DFT results

Formula & System & Theory & Remark & Result \\
\hline
gaseous GeH(SiH3) & name: hydrido(silyl)germanium & ωB97M-V//ωB97X-D3(BJ) & not checked against measurements & adiabatic ionization energy (AIE) including structural rearrangement of the cation 7.92 eV; vertical EA 1.40 eV; adiabatic electron affinity 1.53 eV; vertical detachment energy of the anion 1.60 eV \\
interstitial H in amorphous In-Ga oxide (In:Ga = 1:1) & charge +1, as a hydroxyl whose O is bonded to Ga at 1.88 Å, In at 2.12 Å, with the next O 1.69 Å from H & r²SCAN & a learned potential made the glass; this method's wavenumbers just missed their lab check & harmonic O–H bond-stretching wavenumber 3100 cm-1; r(O–H) 0.994 Å; net Bader charge of H 0.63 e \\
gas-phase reaction Ge2H6 → GeH3 + GeH3 & - & CCSD(T)//PBE0-D3(BJ) & - & bond strength as the dissociation enthalpy at T = 298 K 293.6 kJ mol⁻¹ \\
a free-standing (010) film of 6 cation layers cut from polar orthorhombic (Pca21) HfO2 & polar axis c, with 3 H2O taken up on each face per 26 Å² cell & one-shot HSE06 on r2SCAN+rVV10 orbitals and geometries & not checked against measurements; some molecules are loosely bound and turn easily; sensitive to the arrangement of H; the k-mesh can miss a band edge & depth of the valence band maximum below the higher of the two surface vacuum levels 7.28 eV; ionisation energy on the lower-vacuum-level side 7.24 eV; depth of the conduction band minimum below the higher of the two surface vacuum levels 0.97 eV; electron affinity of the surface with the lower vacuum level 0.93 eV; calculated E$_{gap}$ (counting any surface states) 6.31 eV \\
a-SiO$_{2}$ (4.1 OH/nm²) & reaction WF6 → WF5* + F* at a full inhibitor layer of acetic acid (bound by AcOH + OH* → C2H3O2* + H2O; 3.4 per nm²), less one molecule per cell,, simulation cell cross-section 1.45 nm² & r2SCAN+rVV10 & not checked against measurements; one patch of a glass that a learned potential made; the slab has a lower form & transition-state energy referenced to the reactants at infinite separation 0.86 eV; activation energy E$_{a}$ referenced to the adsorbed state 1.27 eV; transition-state energy difference between the inhibited and uninhibited surfaces (inhibited − uninhibited, each at its best site) 0.58 eV; energy change of reaction from isolated reactants to adsorbed products -0.14 eV \\
a-Al$_{2}$O$_{3}$ (7.2 OH/nm²) & reaction O-H* + Mo(PhEt)2 → O-Mo(PhEt)(PhEt·H)* (Mo(PhEt)2 = bis(ethylbenzene)molybdenum) at a full inhibitor layer of ethanol (bound by EtOH + OH* → C2H5O* + H2O; 5.4 per nm²), less one molecule per cell,, simulation cell cross-section 1.11 nm² & optB88-vdW//r2SCAN+rVV10 & not checked against measurements; a spectator ligand has slipped on or left its metal; an unconfirmed saddle; crowded by its periodic images; one patch of a glass that a learned potential made; the slab has a lower form & activation energy E$_{a}$ referenced to the adsorbed state 2.58 eV \\
β-Si$_{3}$N$_{4}$ & Mg interstitial (Mg$_{i}$), defect charge +2, conc. 1E20 cm-3, w/o free-carrier scattering, directional avg. & PBEsol (partly with r2SCAN force constants) + T-matrix and Boltzmann transport & the same calculation in r2SCAN missed its lab check on dopants that give free carriers; the defect's scattering is probably a little low; this method makes the pure crystal's conductivity far too high; rough, as an atom is too loosely held to be harmonic & thermal resistivity increment ΔW (300 K) 2.4 m K/kW \\
antipolar orthorhombic Hf$_{0.5}$Zr$_{0.5}$O$_{2}$ (Pbca) with 6.25 cat.% La, 6.25 cat.% Y and charge-compensating oxygen vacancies (3.12% of O sites) & relaxed lattice parameters and positions (zero stress), one Hf$_{14}$Zr$_{14}$La$_{2}$Y$_{2}$O$_{62}$ SQS, no configurational averaging & HSE06 on r2SCAN+rVV10 geometries & not checked against measurements & highest occupied energy level vs. that of the polar Pca2_1 polymorph, aligned on the anions -0.05 eV; conduction-band offset relative to the polar Pca21 phase (anion-aligned) -0.14 eV \\